{"formula": "lead chromate (PbCrO4)", "sg": "Cmmm, No. 65", "case": "(010)-oriented surface, slab thickness = 13.4 Å", "xc": "vdW-DF-cx", "total magnetic moment per atom [μB per atom]": 0.32}
{"formula": "Fe3Ni2(100)", "sg": "C2/m, No. 12", "case": "slab thickness = 11.6 Å", "xc": "GGA-PBEsol", "total magnetic moment per atom [μB per atom]": 1.89}
{"formula": "Li2CuMo2O8", "sg": "P-1, No. 2", "xc": "PBE0", "total magnetic moment per atom [μB per atom]": 0.08}
{"formula": "CeAsS", "sg": "P4/nmm, No. 129", "xc": "r²SCAN", "total magnetic moment per atom [μB per atom]": 0.23}